## triclinic C12H12CuN10O6 (P-1)
r2SCAN+rVV10 results
field gradient Vzz (Cu): -11.0 ×10²¹ V/m²
field gradient's asymmetry (Cu): 0.22
quadrupole coupling size (Cu): 58.7 MHz
highest NQR line (Cu): 29.6 MHz

## Tl3Bi2ScTe6 (C2/m)
r2SCAN+rVV10 results
energy above hull: 4 meV/atom
cohesive energy: 3.20 eV/atom
density: 7.58 g/cm³
formation energy with spin-orbit coupling: -0.514 eV/atom